Computed values

At the PBE against the same structure level, CaMg2Bi2 (space group P63/mmc) (compare: structure) shows a PBE energy relative to the lower-energy structure reported in the trial of 46 meV atom⁻¹.